- α-Al2O3 (space group R-3c), Rh on Al's site, net spin 2 μB at charge +2 and 1 μB at charge +1: HISS (remark: such values missed their lab check) vertical PL energy, conduction band electron captured by the defect at q = +2 7.83 eV, E<sub>abs</sub> for hole photoemission to the valence band from q = +2 (vertical) 1.62 eV
- an isolated pair of neutral In and La atoms, lowest electronic state found, spin-unrestricted: scalar-relativistic MP2 (remark: unlike r2SCAN's) net number of unpaired electrons at 2.4 Å 0.00
- Si (001) (2×1 phase, H-capped elsewhere), band of the symmetric Si-H stretch of SiH3 bonded to Ge (2 modes per cell) at the reacting site after the step Si2H6(g) → SiH3* + SiH3* (at the two atoms of one dimer (bare Ge and bare Ge)), 2.4 nm² surface cell: rev-vdW-DF2 (remark: not checked against measurements; the product may have lower forms) out-of-plane IR intensity per cell 45 km/mol
- H transfer from adsorbed NH<sub>3</sub> to adsorbed acac, giving Hacac* + NH<sub>2</sub>*, on Mo(321), Hacac: acetylacetone (enol), acac: acetylacetonate: rev-vdW-DF2 N–H distance in the transition state, breaking bond 1.39 Å, d<sub>TS</sub>(O-H), forming bond 1.21 Å, ν‡ (magnitude of the imaginary frequency, fixed slab) 1189 cm^-1, net QTAIM charge on the adsorbate in the transition state -1.77 e, ΔZPE‡ (forward) -0.12 eV
- Br atom loss from gaseous AsF<sub>2</sub>Br to form AsF<sub>2</sub>: ωB97M-V//ωB97X-D3(BJ) (remark: not checked against measurements) BDE(0 K) 2.77 eV
- gas-phase reaction TeBr2 + NH3 → TeBr(NH2) + HBr: transition-state theory on ωB97M(2)//PBE0-D3(BJ) (remark: not checked against measurements; the barrier from the reactants' complex may be much higher) log10 of the pseudo-first-order rate constant in s⁻¹ at 100 Pa of co-reactant and 200 °C -10.1, log10 of the pseudo-first-order rate constant in s⁻¹ at 100 Pa of co-reactant and 300 °C -7.9, log10 of the pseudo-first-order rate constant in s⁻¹ at 100 Pa of co-reactant and 400 °C -6.3
- vapor-phase conversion of ZrCl<sub>4</sub> and Si<sub>2</sub>H<sub>6</sub> into ZrHCl<sub>3</sub> and SiH<sub>3</sub>SiH<sub>2</sub>Cl by exchange of ligands: ωB97X-D3(BJ) reaction entropy change ΔS at 298 K and a pressure of 1 bar 29.5 J/(mol K), zero-point energy correction to the reaction enthalpy -1.9 kJ/mol
- B20 CoSi (space group P2<sub>1</sub>3), point defect Re<sub>Co</sub>: r²SCAN (remark: not checked against measurements) lowest eigenvalue of the elastic dipole tensor (positive for lattice expansion) 14.3 eV, median of the three elastic dipole tensor eigenvalues (positive when the crystal tends to expand) 14.3 eV, highest principal component of the elastic dipole tensor, P<sub>max</sub> (positive for expansion of the host) 15.5 eV
- unsupported (011) nanosheet comprising 8 cationic layers of m-HfO<sub>2</sub> (P21/c), each surface carrying 5 added H<sub>2</sub>O per 37 Å²: r2SCAN+rVV10 (remark: this method missed its lab check) surface energy (mean of both faces, relative to the crystal and free H2O at 0 K) -0.81 J/m², total-energy change on adsorption per H<sub>2</sub>O added to the pristine slab (negative if stabilizing) -1.302 eV
- [Mg(SO<sub>4</sub>)(H<sub>2</sub>O)<sub>5</sub>] species in an aqueous medium, octahedral, singlet, ligand bound by 1 sulfuryl O; ligand, in any protonation state: sulfate: ωB97M-V/SMD//B3LYP-D4 with no outer waters Wiberg bond order from Mg to the ligand's sulfuryl O 0.11, WBI for the Mg–O<sub>water</sub> bond 0.09
- pseudomorphic nickel on molybdenum (100): GGA-PBEsol (remark: the same calculation in r2SCAN+rVV10 missed its lab check on wetting) layer 1 addition energy per atom, relative to the equilibrium bulk metal (negative: wets) -0.41 eV, ΔE per atom for adding monolayer 2 from unstrained bulk metal -0.04 eV, ΔE per atom for adding monolayer 3 from unstrained bulk metal 0.44 eV, surface energy change Δγ at 1 ML, with the film metal referenced to its bulk -0.67 J/m², E<sub>b</sub>(1 ML) = (E<sub>slab</sub> + N E<sub>atom</sub> − E<sub>ML</sub>/slab)/N 5.87 eV, energy of the substrate-capped first monolayer relative to the uncapped overlayer, per film atom 0.73 eV
- 8-formula-unit anatase TiO<sub>2</sub> cell containing 2 Ga_Ti and 2 Cl_O, fully optimized lattice, most stable atomic arrangement found: GGA-PBEsol (remark: the same calculation in r2SCAN+rVV10 missed its lab check; the anatase cell is probably only metastable; these methods wrongly put other TiO2 phases below rutile) total energy with respect to the rutile phase -36.0 meV per formula unit
- alpha-AlF<sub>3</sub> (01-12) slab with one surplus AlF<sub>3</sub> formula unit on the surface, ligand transfer F* + SiCl4 → Cl* + SiFCl3, which hands Cl to the added Al atom (originally bonded to 5 F; already with 2 Cl in place of as many F), 1.92 nm² supercell: rev-vdW-DF2//r2SCAN+rVV10 (remark: not checked against measurements; a state may be metastable) energy of reaction from isolated reactants to desorbed products, with the surface in its most stable structure found -0.08 eV
- SiH<sub>3</sub>CH<sub>3</sub> on Si-terminated Mo<sub>3</sub>Si(110): rev-vdW-DF2 (remark: this method missed its lab check) adsorption energy E<sub>ads</sub> (negative = bound) -1.43 eV, energy of formation from CH<sub>4</sub>(g), SiH<sub>4</sub>(g) and H<sub>2</sub>(g) -1.18 eV
- zinc blende InP (space group F-43m), N<sub>P</sub>–H<sub>i</sub> pair, most stable geometry for each charge state: HSE06 ΔV<sub>rel</sub> (q = +1, E<sub>F</sub> = E<sub>V</sub>) -4.5 Å3, relaxation volume at charge +1, Fermi level at the bottom of the conduction band 9.7 Å3, biaxial strain coefficient of the formation energy ((001) plane, tensile strain positive) in charge state +1, Fermi energy at the valence-band maximum 18 meV/%, lowest slope of formation energy vs. tensile strain among defect orientations, uniaxial stress along [110], charge +1, Fermi level at the valence band maximum -20 meV/%, max. dE_f/dε over orientations (uniaxial stress ∥ [110], tensile ε > 0, q = +1, E<sub>F</sub> = E<sub>VBM</sub>) 38 meV/%
- Ga<sub>2</sub>O<sub>3</sub> (amorphous), O atom (bonded to 3 Ga; 3.66 Å from the defect) at interstitial H (charge -1; as a hydroxyl; nearest metals Ga at 2.4 Å, Ga at 2.5 Å, Ga at 2.5 Å, Ga at 2.6 Å and Ga at 2.7 Å): r²SCAN (remark: not checked against measurements; a learned potential made the glass; metals trap two of the electrons, and in HSE06 such forms are almost never as stable as charge +1; includes a lasting rearrangement of the glass; without the cell's charged background, about 0.2 eV higher per unit of positive charge; with the core hole its sign may differ) O 1s XPS binding energy shift (initial-state approximation) referenced to the mean of all O sites in the defect-free film -0.11 eV, initial-state contribution to the O 1s binding energy shift, referenced to the same atom with no defect present -0.36 eV